First-principles data

## defect chalcopyrite ZnGa₂S₄ in I4̄, neutral S interstitial (Sᵢ), 35-site supercell
HSE06@PBE results
calculated largest spacing between adjacent energy levels near the Fermi level: 2.873 eV
calculated E_LUMO − E_HOMO: 2.873 eV

## GeSi₇ in Amm2, Ge-site Ga (Ga_Ge), on 1 of 4 sublattice sites
PBEsol results
remark: doubtful
ΔE_sub: 0.65 eV

## gallium aluminum phosphide (GaAlP₂) in P3m1, (112̄0) surface, 7.7 Å slab
r2SCAN results
mean nearest-neighbour distance: 2.317 Å
vertical distance between the film's topmost and bottommost nuclei: 6.137 Å
closest atom–atom distance: 2.291 Å

## CdI2-type FeI₂, 2D sheet, 2 ML
r2SCAN results
remark: not the ground state
electronic DOS in a window of about ±0.2 eV centered on the Fermi energy: 0.891 states/eV per atom
spin polarisation near the Fermi level: -100 %
maximum site-projected spin moment: 3.505 μB

## Ga₂SeS in P6₃mc, 2D sheet, 2 ML
SevenNet-0+D3(BJ) (machine-learned potential) results
cleaving energy: 0.31 J m-2

## Cd2ZnTe3 in Cm, Sb substituting for Zn, 1 in 5
r2SCAN+rVV10 results
ΔE_sub: 2.73 eV

## intermetallic Li₃Bi (0001) in P6₃/mmc, 17.0 Å slab
PBE+D3(BJ) results
remark: doubtful: it includes the strain energy of another functional's geometry
surface energy σ: 0.59 J m-2

## Ga₄AlAsP₂Sb₂ in Cm
PBE results
average electron effective mass: 0.04 m0

## Al₅P₂As₃ in R3m, Al-site Zn (Zn_Al) (site 2 of 5), on 1 of 20 sublattice sites
PBEsol results
remark: doubtful: the moment doesn't fit the electron count, so bands are partly filled on this k-mesh
net μ_spin per cell: 0.522 μB
maximum site-projected spin moment: 0.045 μB

## intermetallic TiMoW₂Fe₈ in P3m1
LDA results
calculated band-gap energy: 0.00 eV

## scandium cobalt boride (ScCo₃B₂) in P6/mmm
PBE results
electronic DOS in a window of about ±0.4 eV centered on the Fermi energy: 0.582 states/eV per atom

## indium gallium aluminum phosphide (InGaAl₂P₄) in R3m
PET-OMAD-S (machine-learned potential) results
Hill shear modulus: 38.08 GPa
isotropic Young's modulus in the Voigt–Reuss–Hill (VRH) scheme: 97.90 GPa
elastic modulus C11: 134.0 GPa
elastic modulus C12: 50.44 GPa
elastic modulus C13: 41.95 GPa
elastic modulus C33: 148.3 GPa